PBE0-D4//rev-vdW-DF2 predicts that the sublimation In2(mmp)2(Me)4(s) → In2(mmp)2(Me)4(g) (molecular crystal, sp. gr. P21/c, Z(primitive) = 2) (remark: the same calculation in rev-vdW-DF2 missed its lab check on differences between like compounds) has an enthalpy of sublimation at 298 K of 102.0 kJ mol⁻¹.
rev-vdW-DF2 predicts that solid Ru(C11H17)(C7H5F6) (C11H17 has SMILES CCc1c(C)c(C)[c-](C)c1C, C7H5F6 has SMILES C=C(C=C([CH2-])C(F)(F)F)C(F)(F)F) (molecular crystal, P21, Z = 2 (primitive cell)) (remark: this method missed its lab check on differences between like compounds; this functional's sublimation energies depend on the pseudopotentials) has an enthalpy of sublimation at 298 K of 107.7 kJ mol⁻¹.
r2SCAN+rVV10//rev-vdW-DF2 gives the sublimation Mg2(thd)2(dmamp)2(s) → Mg2(thd)2(dmamp)2(g) (molecular crystal, space group P-1, Z = 1 in the primitive cell) (remark: the same calculation in rev-vdW-DF2 missed its lab check on differences between like compounds) an enthalpy of sublimation at 298 K of 174.6 kJ mol⁻¹.
r2SCAN+rVV10//rev-vdW-DF2 gives solid Sn(tBu)2(OAc)2 (molecular crystal, space group P21/c, 4 formula units per primitive cell) (remark: the same calculation in rev-vdW-DF2 missed its lab check on differences between like compounds) an enthalpy of sublimation at 298 K of 109.7 kJ mol⁻¹.